Simulation summary

Within RPBE, one adsorbed Zn atom on an Fe(100) substrate is found to have a d_min(adatom–Fe) at the lowest-energy adsorption site of 2.56 angstrom, a perpendicular height over the clean surface's highest atom, in the most favorable site of 1.40 angstrom, an atoms-in-molecules (AIM) charge at the lowest-energy site of -0.14 e and a magnitude of the adatom's Hirshfeld magnetic moment (spin only) at the lowest-energy site of 0.13 μ_B.